Simulation summary

Within LAK on r2SCAN geometries, an O atom (bonded to 1 In and 2 Ga; 2.07 Å from the defect) at interstitial H (charge +1; as a hydroxyl; nearest metals In at 2.6 Å, In at 2.7 Å, Ga at 2.9 Å, In at 3.0 Å and Ga at 3.1 Å) in amorphous In-Ga-Zn-O (In:Ga:Zn = 3:1:2) (remark: such values missed their lab check; a learned potential made the glass) is found to have a quadrupole coupling C_Q of ¹⁷O of 4.08 MHz. Within r2SCAN meta-GGA, an O atom (bonded to 2 In and 1 Ga; 3.85 Å from the defect) at interstitial H (charge +1; as a hydroxyl; nearest metals In at 2.5 Å, In at 2.6 Å, In at 2.8 Å, In at 2.9 Å and In at 2.9 Å) in amorphous indium gallium oxide with an atomic In:Ga ratio of 3:1 (remark: such values missed their lab check; a learned potential made the glass) is found to have a quadrupole coupling C_Q of ¹⁷O of 5.60 MHz and a field-gradient asymmetry η of 0.26. An O atom (bonded to 3 In and 1 Zn; 3.22 Å from the defect) at interstitial H (charge +1; as a hydroxyl; nearest metals Ga at 2.5 Å, Ga at 2.5 Å, In at 2.7 Å, In at 2.7 Å and In at 3.0 Å) in amorphous InGaZnO4 (cooled at 3 K/ps) was studied in r2SCAN meta-GGA (remark: such values missed their lab check; a learned potential made the glass; the sign means little, as η is near 1), where its quadrupole coupling C_Q of ¹⁷O equals 2.59 MHz and its field-gradient asymmetry η equals 0.95. Within HSE06 on r2SCAN geometries, an O atom (bonded to 2 Ga and 1 Zn; 3.62 Å from the defect) at interstitial H (charge -1; as a hydroxyl; nearest metals Zn at 2.4 Å, Ga at 2.4 Å, Ga at 2.9 Å, Ga at 3.1 Å and Ga at 3.6 Å) in amorphous gallium zinc oxide with an atomic Ga:Zn ratio of 5:1 (remark: such values missed their lab check; a learned potential made the glass; metals trap two of the electrons, and in HSE06 such forms are almost never as stable as charge +1; includes a lasting rearrangement of the glass) is found to have a quadrupole coupling C_Q of ¹⁷O of -5.66 MHz. An O atom (bonded to 4 In at 2.13 to 2.24 Å) in amorphous indium zinc oxide with an atomic In:Zn ratio of 5:1 (defect-free, quenched sample 2) was studied in HSE06 on r2SCAN geometries (remark: such values missed their lab check; a learned potential made the glass), where its quadrupole coupling C_Q of ¹⁷O equals 2.16 MHz. An O atom (bonded to 3 Ga; 3.56 Å from the defect) at interstitial H (charge -1; as H on metal; nearest metals Ga at 1.6 Å, Zn at 2.1 Å, Ga at 2.7 Å, Ga at 3.1 Å and Ga at 3.2 Å) in amorphous In-Ga-Zn oxide (In:Ga:Zn = 1:2:1) was studied in LAK on r2SCAN geometries (remark: such values missed their lab check; a learned potential made the glass; usually not the lowest form at this charge; includes a lasting rearrangement of the glass), where its quadrupole coupling C_Q of ¹⁷O equals 5.04 MHz. An O atom (bonded to 4 In; 3.09 Å from the defect) at interstitial H (charge +1; as a hydroxyl; nearest metals In at 2.6 Å, In at 2.6 Å, In at 2.6 Å, In at 3.1 Å and In at 3.5 Å) in amorphous-phase In2O3 was studied in r2SCAN meta-GGA (remark: such values missed their lab check; a learned potential made the glass), where its quadrupole coupling C_Q of ¹⁷O equals 3.19 MHz and its field-gradient asymmetry η equals 0.68. An O atom (bonded to 3 In and 1 Zn; 2.99 Å from the defect) at interstitial H (charge -1; as a hydroxyl; nearest metals Ga at 2.3 Å, Zn at 2.5 Å, Ga at 2.6 Å, In at 2.8 Å and In at 2.8 Å) in amorphous In-Ga-Zn-O (In:Ga:Zn = 3:2:1) was studied in r2SCAN meta-GGA (remark: such values missed their lab check; a learned potential made the glass; metals trap two of the electrons, and in HSE06 such forms are almost never as stable as charge +1; includes a lasting rearrangement of the glass), where its quadrupole coupling C_Q of ¹⁷O equals -2.89 MHz and its field-gradient asymmetry η equals 0.24. An O atom (bonded to 1 In, 1 Ga and 1 Zn; 2.88 Å from the defect) at interstitial H (charge -1; as H on metal; nearest metals In at 1.8 Å, Zn at 1.9 Å, Zn at 1.9 Å, Zn at 2.3 Å and Ga at 3.2 Å) in amorphous In-Ga-Zn oxide (In:Ga:Zn = 2:1:1) was studied in r2SCAN meta-GGA (remark: such values missed their lab check; a learned potential made the glass; usually not the lowest form at this charge), where its quadrupole coupling C_Q of ¹⁷O equals 4.57 MHz and its field-gradient asymmetry η equals 0.39. An O atom (bonded to 2 In and 2 Ga; 2.89 Å from the defect) at an O vacancy (charge 0; the missing O was bonded to 2 In and 2 Ga; nearest metals Ga at 1.5 Å, In at 1.9 Å, In at 2.3 Å, Ga at 2.5 Å and Ga at 3.4 Å) in amorphous In-Ga oxide (In:Ga = 1:2) was studied in LAK on r2SCAN geometries (remark: such values missed their lab check; a learned potential made the glass), where its quadrupole coupling C_Q of ¹⁷O equals 2.69 MHz. Within r2SCAN with semicore states, an O atom (bonded to 2 Ga and 2 Zn at 1.87 to 2.42 Å) in amorphous In-Ga-Zn-O (In:Ga:Zn = 1:3:2) (defect-free, quenched sample 5) (remark: such values missed their lab check; a learned potential made the glass) is found to have a quadrupole coupling C_Q of ¹⁷O of 3.26 MHz. An O atom (bonded to 3 In and 1 Zn at 1.95 to 2.34 Å) in amorphous In-Ga-Zn-O (In:Ga:Zn = 4:2:3) (defect-free, quenched sample 3) was studied in r2SCAN meta-GGA (remark: such values missed their lab check; a learned potential made the glass), where its quadrupole coupling C_Q of ¹⁷O equals 2.77 MHz and its field-gradient asymmetry η equals 0.05. An O atom (neighbours Ga at 1.84 Å (which has 4 O), Ga at 1.89 Å (5 O), Ga at 2.13 Å (5 O); 2.47 Å from the defect) at an O vacancy holding one H (charge -1; as H on metal; the missing O was bonded to 3 Ga; nearest metals Ga at 1.3 Å, Ga at 1.6 Å, Ga at 2.6 Å, Ga at 3.5 Å and Ga at 3.5 Å) in amorphous-phase Ga2O3 was studied in r2SCAN meta-GGA (remark: such values missed their lab check; a learned potential made the glass; metals trap two of the electrons, and in HSE06 such forms are almost never as stable as charge +1), where its quadrupole coupling C_Q of ¹⁷O equals -2.99 MHz and its field-gradient asymmetry η equals 0.87. An O atom (bonded to 1 In and 2 Ga; 2.12 Å from the defect) at an O vacancy (charge +2; the missing O was bonded to 1 In, 2 Ga and 1 Zn; nearest metals Ga at 1.9 Å, Ga at 2.2 Å, Zn at 2.3 Å, In at 2.7 Å and Ga at 3.0 Å) in amorphous In-Ga-Zn-O (In:Ga:Zn = 2:3:1) was studied in LAK on r2SCAN geometries (remark: such values missed their lab check; a learned potential made the glass), where its quadrupole coupling C_Q of ¹⁷O equals 5.89 MHz. Within LAK on r2SCAN geometries, an O atom (bonded to 3 In; 3.70 Å from the defect) at interstitial H (charge +1; as a hydroxyl; nearest metals Ga at 2.4 Å, In at 2.4 Å, Ga at 2.6 Å, Ga at 2.6 Å and In at 2.8 Å) in amorphous indium gallium oxide with an atomic In:Ga ratio of 2:1 (remark: such values missed their lab check; a learned potential made the glass; includes a lasting rearrangement of the glass) is found to have a quadrupole coupling C_Q of ¹⁷O of 3.98 MHz. An O atom (bonded to 3 In and 1 Zn at 2.05 to 2.15 Å) in amorphous In-Ga-Zn-O (In:Ga:Zn = 3:1:1) (defect-free, quenched sample 1) was studied in r2SCAN meta-GGA (remark: such values missed their lab check; a learned potential made the glass), where its quadrupole coupling C_Q of ¹⁷O equals 3.69 MHz and its field-gradient asymmetry η equals 0.52. An O atom (bonded to 2 In and 2 Zn; 3.02 Å from the defect) at an O vacancy holding one H (charge +1; as H on metal; the missing O was bonded to 3 In and 1 Zn; nearest metals In at 2.0 Å, In at 2.3 Å, In at 2.5 Å, Zn at 2.6 Å and Zn at 2.6 Å) in amorphous indium zinc oxide with an atomic In:Zn ratio of 1:1 was studied in LAK on r2SCAN geometries (remark: such values missed their lab check; a learned potential made the glass), where its quadrupole coupling C_Q of ¹⁷O equals -2.04 MHz. An O atom (bonded to 1 In, 1 Ga and 2 Zn; 3.81 Å from the defect) at an O vacancy holding one H (charge +1; as H on metal; the missing O was bonded to 1 In and 3 Zn; nearest metals Zn at 1.8 Å, In at 2.1 Å, Zn at 2.3 Å, Zn at 2.5 Å and Zn at 3.6 Å) in amorphous In-Ga-Zn-O (In:Ga:Zn = 1:1:2) was studied in LAK on r2SCAN geometries (remark: such values missed their lab check; a learned potential made the glass; the sign means little, as η is near 1), where its quadrupole coupling C_Q of ¹⁷O equals 1.89 MHz. An O atom (bonded to 1 Ga and 3 Zn; 3.06 Å from the defect) at interstitial H (charge -1; as H on metal; nearest metals Ga at 1.6 Å, Ga at 2.4 Å, Zn at 2.4 Å, Zn at 2.9 Å and In at 3.2 Å) in amorphous In-Ga-Zn-O (In:Ga:Zn = 5:1:6) was studied in HSE06 on r2SCAN geometries (remark: such values missed their lab check; a learned potential made the glass; usually not the lowest form at this charge), where its quadrupole coupling C_Q of ¹⁷O equals -2.42 MHz. Within HSE06 on r2SCAN geometries, an O atom (bonded to 2 In and 1 Zn; 2.96 Å from the defect) at an O vacancy holding one H (charge -1; as H on metal; the missing O was bonded to 3 In and 1 Ga; nearest metals Ga at 1.6 Å, In at 2.2 Å, In at 2.4 Å, In at 2.5 Å and Ga at 3.4 Å) in amorphous In-Ga-Zn-O (In:Ga:Zn = 2:1:2) (remark: such values missed their lab check; a learned potential made the glass; it may ionize in a larger cell; metals trap two of the electrons, and in HSE06 such forms are almost never as stable as charge +1; includes a lasting rearrangement of the glass) is found to have a quadrupole coupling C_Q of ¹⁷O of 6.07 MHz. An O atom (bonded to 3 In; 3.56 Å from the defect) at an O vacancy holding one H (charge +1; as H on metal; the missing O was bonded to 2 In and 1 Ga; nearest metals Ga at 2.0 Å, In at 2.4 Å, In at 2.7 Å, In at 3.1 Å and In at 3.3 Å) in amorphous In-Ga-Zn-O (In:Ga:Zn = 10:1:1) was studied in r2SCAN meta-GGA (remark: such values missed their lab check; a learned potential made the glass), where its quadrupole coupling C_Q of ¹⁷O equals 4.61 MHz and its field-gradient asymmetry η equals 0.60. An O atom (bonded to 1 Ga and 3 Zn at 1.88 to 2.11 Å) in amorphous gallium zinc oxide with an atomic Ga:Zn ratio of 1:5 (defect-free, quenched sample 2) was studied in LAK on r2SCAN geometries (remark: such values missed their lab check; a learned potential made the glass), where its quadrupole coupling C_Q of ¹⁷O equals 2.20 MHz. An O atom (neighbours Zn at 1.85 Å (which has 4 O), Zn at 1.86 Å (4 O), In at 2.02 Å (6 O); 3.45 Å from the defect) at an O vacancy (charge +2; the missing O was bonded to 4 Zn; nearest metals Zn at 2.4 Å, Zn at 2.5 Å, Zn at 2.6 Å, Zn at 2.6 Å and Zn at 3.3 Å) in amorphous indium zinc oxide with an atomic In:Zn ratio of 1:3 was studied in LAK on r2SCAN geometries (remark: such values missed their lab check; a learned potential made the glass; includes a lasting rearrangement of the glass), where its quadrupole coupling C_Q of ¹⁷O equals 4.58 MHz and its field-gradient asymmetry η equals 0.43. Within LAK on r2SCAN geometries, an O atom (bonded to 1 In and 3 Zn; 3.80 Å from the defect) at an O vacancy holding two H (charge +2; as one H on metal and a hydroxyl; the missing O was bonded to 4 Zn; nearest metals Zn at 2.0 Å, Zn at 2.3 Å, Zn at 2.3 Å, Zn at 2.3 Å and Zn at 3.5 Å) in amorphous In-Ga-Zn oxide (In:Ga:Zn = 1:1:4) (remark: such values missed their lab check; a learned potential made the glass) is found to have a quadrupole coupling C_Q of ¹⁷O of -2.33 MHz.